Calculated properties

DFT-r2SCAN predicts that titanium on the cadmium site (TiCd) in wurtzite CdSe (12.5% Ti-doped) has a total magnetization of the cell of 1.969 μ_B and a largest single-site spin moment (m_max) of 1.569 μ_B.
DFT-PBEsol gives AgCuZn2 in I-4m2 (remark: without LO-TO splitting) a highest optical phonon frequency at Γ of 196 cm⁻¹.
DFT-PBEsol gives the (001) surface plane of Ca2AgN in Cmcm, No. 63 (14.6 Å thick film) an E_vac − EF of 2.9 eV.
DFT-HSE06 predicts that the neutral oxygen interstitial (O_i) in SrGeN2 in P21/c, No. 14 (supercell size: 32 atoms) has a largest displacement of a host atom of 0.313 angstrom.
DFT-HSE06 gives Ge5Si in P21, No. 4 a calculated largest eigenvalue gap in the neighborhood of the Fermi level of 0.596 eV and a calculated occupied-unoccupied gap of 0.596 eV.
DFT-r2SCAN predicts that the (11-20) surface plane of TiRhZn in P-3m1, No. 164 (8.7 Å thick film) has a γ_surf of 1.8 J m-2.
DFT-r2SCAN predicts that CdCu11As4S12Se4 in Cm, No. 8 has a density of states N(E) averaged over approximately EF ± 0.4 eV of 0.254 states/eV per atom.
PET-OMAD-S (machine-learned potential) predicts that Sc2Zn in Pnma has a lowest optical-branch frequency at the BZ center (negative for an imaginary mode) of 82.65 cm⁻¹.
SCAN+rVV10 predicts that the (100) surface plane of CaFeSn3 in I4mm, No. 107 (9.4 Å thick film) has a calculated Eg of 0.0 eV.
LAK gives the (11-20) surface plane of AlBN2 in R3m, No. 160 (7.1 Å thick film) a calculated Eg of 2.7 eV.
DFT-HSE06 predicts that cobalt on the copper site (CoCu) in Ba2CuO4 in I4/mmm, No. 139 (1 out of 5) has a near-EF spin polarization of -42.13 %, a total magnetization of the cell of 5 μ_B and a largest single-site spin moment (m_max) of 1.924 μ_B.
r2SCAN+D3(BJ) gives rhodium on the arsenic site (RhAs) (6-fold site) in As2Se3 in C2/m, No. 12 (1 out of 12) an energy of substitution of -1.1 eV.